Simulation summary

[r2SCAN] Ni₃MnSc₂(101̄2) slab (P6₃/mmc): γ_surf = 1.85 J/m2
[r2SCAN+rVV10] BeCdSe₂(112) slab (P4̄m2): γ_surf = 0.49 J/m2
[r2SCAN+rVV10] CaBaSb₃(210) slab (Pnna) (remark: perhaps lowered by a distortion): γ_surf = 0.49 J/m2
[r2SCAN+rVV10] ScCuTe₂(100) slab (C2/m): γ_surf = 0.28 J/m2